Computed values

Boltzmann equation in r2SCAN, with Cu's mass set to 23 predicts that delafossite copper aluminum oxide (space group R-3m, #166) (temperature: 300, grain: 20, mass of: Cu, mass: 23.0) has a Tr(κph)/3 at T = 300 K from the phonon Boltzmann equation at the r2SCAN level, with one atomic species assigned a different mass of 67.13 W m⁻¹ K⁻¹, a phonon thermal conductivity κph in the highest-κ direction at 300 K, from the Boltzmann equation with r2SCAN and a modified mass for one element of 83.00 W m⁻¹ K⁻¹, a κ_lat along the lowest-conductivity axis (T = 300 K, BTE, r²SCAN, mass of one atomic species changed) of 59.19 W m⁻¹ K⁻¹, a κ_lat anisotropy ratio (max/min) at 300 K from the r2SCAN phonon BTE with mass substitution on a single element of 1.40, a direction-averaged κL at 300 K without isotope scattering (r2SCAN phonon BTE, modified atomic mass for one element) of 67.66 W m⁻¹ K⁻¹ and a r²SCAN BTE mode-averaged phonon linewidth normalized by frequency at 300 K with mass substitution on one element of 1.28 %.